Formula  Case  Theory  Remark  Result
AlN(10-10) with all Al on-top sites singly occupied by NH2 and all N on-top sites by H  band of the rock of NH2 bonded to Al (mixed with the Al-N stretch of NH2 bonded to Al; 6 modes per cell) at the reacting site before the step N-H* + MoO2Cl2 → N-MoO2Cl* + HCl, computational cell 0.9 nm² in area  rev-vdW-DF2  not checked against measurements  per-cell infrared absorption intensity for light polarized normal to the surface 64 km/mol
(2×1) reconstruction of clean Si(001)  band of the rock of SiH3 bonded to C (the higher in wavenumber of 2 such; 2 modes per cell) at the reacting site after the step SiH4(g) → SiH3* + H* (at the two atoms of one dimer (bare Si and bare C)), computational cell 2.4 nm² in area  rev-vdW-DF2  not checked against measurements; the product may have lower forms  per-cell infrared absorption intensity for light polarized normal to the surface 1.9 km/mol
(0001) face of beta-Si3N4 carrying 6.0 NH2 sites and 6.0 NH sites per nm²  band of the N-H stretch of hydrogen-bonded NH bonded to two Si (the higher in wavenumber of 2 such; one mode per cell) at the reacting site after the step N-H* + Si(nPr)Cl3 → N-Si(nPr)Cl2* + HCl, computational cell 1.5 nm² in area  DFT-PBEsol  not checked against measurements; the product may have lower forms; rough, from few k-points  infrared intensity per cell, sum of the two in-plane polarizations 450 km/mol
OH-terminated α-cristobalite SiO2(101) with 4.9 single Si-OH groups per nm²  band of the Mo-O stretch of O bonded to Mo and Si (mixed with the Si-O stretch of O bonded to Mo and Si; one mode per cell) at the reacting site before the step O-MoCl4* + NH3 → O-MoCl3(NH2)* + HCl (earlier: MoCl5 binds at O-H and loses Cl as HCl), computational cell 1.6 nm² in area  DFT-PBEsol  not checked against measurements  per-cell infrared absorption intensity for light polarized normal to the surface 380 km/mol